Calculated properties

TiHfSi2O8 (I-4m2); r2SCAN + spin-orbit coupling; SOC-induced valence-band spin splitting 0.00 meV; conduction-band spin splitting 0.00 meV
SnPbAg2Br6 (R-3); r2SCAN + spin-orbit coupling; SOC-induced valence-band spin splitting 0.00 meV; valence-band spin-splitting coefficient α 0.00 eV Å; conduction-band spin splitting 0.00 meV; spin-splitting parameter α of the conduction band 0.00 eV Å
ordered In0.25Ga0.75Se (P6_3mc); r2SCAN + spin-orbit coupling; SOC-induced valence-band spin splitting 0.00 meV; conduction-band spin splitting 0.00 meV; spin-splitting parameter α of the conduction band 0.10 eV Å
C9H13N3O4 (P-1); r2SCAN + spin-orbit coupling; SOC-induced valence-band spin splitting 0.00 meV; valence-band spin-splitting coefficient α 0.00 eV Å; conduction-band spin splitting 0.00 meV; spin-splitting parameter α of the conduction band 0.00 eV Å
Tl2Cu2ZrSe4 (C2/m); r2SCAN + spin-orbit coupling; SOC-induced valence-band spin splitting 0.00 meV; valence-band spin-splitting coefficient α 0.00 eV Å; conduction-band spin splitting 0.00 meV; spin-splitting parameter α of the conduction band 0.00 eV Å
HgAgBr2Cl (P2_1/m); r2SCAN + spin-orbit coupling; SOC-induced valence-band spin splitting 0.00 meV; valence-band spin-splitting coefficient α 0.00 eV Å; conduction-band spin splitting 0.00 meV; spin-splitting parameter α of the conduction band 0.00 eV Å
ordered Rb0.5Li0.5Br (Cmcm); r2SCAN + spin-orbit coupling; SOC-induced valence-band spin splitting 0.00 meV; valence-band spin-splitting coefficient α 0.00 eV Å; conduction-band spin splitting 0.00 meV; spin-splitting parameter α of the conduction band 0.00 eV Å
C16H16O7 (Fdd2); r2SCAN + spin-orbit coupling; SOC-induced valence-band spin splitting 0.00 meV; conduction-band spin splitting 0.00 meV
Re2MgBa4O12 (R3m); r2SCAN + spin-orbit coupling; SOC-induced valence-band spin splitting 0.00 meV; conduction-band spin splitting 5 meV; spin-splitting parameter α of the conduction band 0.12 eV Å
C16H18OS (P-1); r2SCAN + spin-orbit coupling; SOC-induced valence-band spin splitting 0.00 meV; valence-band spin-splitting coefficient α 0.00 eV Å; conduction-band spin splitting 0.00 meV; spin-splitting parameter α of the conduction band 0.00 eV Å
PaPb2Li3Se6 (C2/m); r2SCAN + spin-orbit coupling; SOC-induced valence-band spin splitting 0.00 meV; valence-band spin-splitting coefficient α 0.00 eV Å; conduction-band spin splitting 0.00 meV; spin-splitting parameter α of the conduction band 0.00 eV Å
C11H6F5NO2 (P-1); r2SCAN + spin-orbit coupling; SOC-induced valence-band spin splitting 0.00 meV; valence-band spin-splitting coefficient α 0.00 eV Å; conduction-band spin splitting 0.00 meV; spin-splitting parameter α of the conduction band 0.00 eV Å
LaAsO3 (P21/m); r2SCAN + spin-orbit coupling; SOC-induced valence-band spin splitting 0.00 meV; valence-band spin-splitting coefficient α 0.00 eV Å; conduction-band spin splitting 0.00 meV; spin-splitting parameter α of the conduction band 0.00 eV Å
BaH4S3 (Pmc2_1); r2SCAN + spin-orbit coupling; SOC-induced valence-band spin splitting 0.00 meV; valence-band spin-splitting coefficient α 0.10 eV Å; conduction-band spin splitting 0.00 meV
C6H5N3OS (P21); r2SCAN + spin-orbit coupling; SOC-induced valence-band spin splitting 0.00 meV; conduction-band spin splitting 0.00 meV
C2H6CdCl2N10 (P2_1/c); r2SCAN + spin-orbit coupling; SOC-induced valence-band spin splitting 0.00 meV; valence-band spin-splitting coefficient α 0.00 eV Å; conduction-band spin splitting 0.00 meV; spin-splitting parameter α of the conduction band 0.00 eV Å
MgK2Cl3F (Immm); r2SCAN + spin-orbit coupling; SOC-induced valence-band spin splitting 0.00 meV; valence-band spin-splitting coefficient α 0.00 eV Å; conduction-band spin splitting 0.00 meV; spin-splitting parameter α of the conduction band 0.00 eV Å
C5H4BrClCuN (P21/c); r2SCAN + spin-orbit coupling; SOC-induced valence-band spin splitting 0.00 meV; valence-band spin-splitting coefficient α 0.00 eV Å; conduction-band spin splitting 0.00 meV; spin-splitting parameter α of the conduction band 0.00 eV Å
Rb2CsCl3 (P-3m1); r2SCAN + spin-orbit coupling; SOC-induced valence-band spin splitting 0.00 meV; valence-band spin-splitting coefficient α 0.00 eV Å; conduction-band spin splitting 0.00 meV; spin-splitting parameter α of the conduction band 0.00 eV Å
ScOF (scandium oxide fluoride) (Fddd); r2SCAN + spin-orbit coupling; SOC-induced valence-band spin splitting 0.00 meV; valence-band spin-splitting coefficient α 0.00 eV Å; conduction-band spin splitting 0.00 meV; spin-splitting parameter α of the conduction band 0.00 eV Å
C6H8N2O4S (P2_1/m); r2SCAN + spin-orbit coupling; SOC-induced valence-band spin splitting 0.00 meV; valence-band spin-splitting coefficient α 0.00 eV Å; conduction-band spin splitting 0.00 meV; spin-splitting parameter α of the conduction band 0.00 eV Å
CdAl2B28 (P1); r2SCAN + spin-orbit coupling; SOC-induced valence-band spin splitting 2 meV; conduction-band spin splitting 2 meV
Cs2PdCl2F4 (I4/mmm); r2SCAN + spin-orbit coupling; SOC-induced valence-band spin splitting 0.00 meV; valence-band spin-splitting coefficient α 0.00 eV Å; conduction-band spin splitting 0.00 meV; spin-splitting parameter α of the conduction band 0.00 eV Å
Li2ZnGeO4 (lithium zinc orthogermanate) (Pmn2_1); r2SCAN + spin-orbit coupling; SOC-induced valence-band spin splitting 0.00 meV; conduction-band spin splitting 0.00 meV
Y2Te3 (yttrium sesquitelluride) (P-1); r2SCAN + spin-orbit coupling; SOC-induced valence-band spin splitting 0.00 meV; valence-band spin-splitting coefficient α 0.00 eV Å; conduction-band spin splitting 0.00 meV; spin-splitting parameter α of the conduction band 0.00 eV Å
PbBa5S6 (C2/m); r2SCAN + spin-orbit coupling; SOC-induced valence-band spin splitting 0.00 meV; valence-band spin-splitting coefficient α 0.00 eV Å; conduction-band spin splitting 0.00 meV; spin-splitting parameter α of the conduction band 0.00 eV Å
C11H6Li2N6O (Ima2); r2SCAN + spin-orbit coupling; SOC-induced valence-band spin splitting 0.00 meV; conduction-band spin splitting 0.00 meV
MoCa3O6 (C2/m); r2SCAN + spin-orbit coupling; SOC-induced valence-band spin splitting 0.00 meV; valence-band spin-splitting coefficient α 0.00 eV Å; conduction-band spin splitting 0.00 meV; spin-splitting parameter α of the conduction band 0.00 eV Å
ZrCa2S4 (Pbam); r2SCAN + spin-orbit coupling; SOC-induced valence-band spin splitting 0.00 meV; valence-band spin-splitting coefficient α 0.00 eV Å; conduction-band spin splitting 0.00 meV; spin-splitting parameter α of the conduction band 0.00 eV Å
CuTlRbCl5 (C2/c); r2SCAN + spin-orbit coupling; SOC-induced valence-band spin splitting 0.00 meV; valence-band spin-splitting coefficient α 0.00 eV Å; conduction-band spin splitting 0.00 meV; spin-splitting parameter α of the conduction band 0.00 eV Å
Rb3Ag2CeF9 (P-3m1); r2SCAN + spin-orbit coupling; SOC-induced valence-band spin splitting 0.00 meV; valence-band spin-splitting coefficient α 0.00 eV Å; conduction-band spin splitting 0.00 meV; spin-splitting parameter α of the conduction band 0.00 eV Å
TlF4 (C2/m); r2SCAN + spin-orbit coupling; SOC-induced valence-band spin splitting 0.00 meV; valence-band spin-splitting coefficient α 0.00 eV Å; conduction-band spin splitting 0.00 meV; spin-splitting parameter α of the conduction band 0.00 eV Å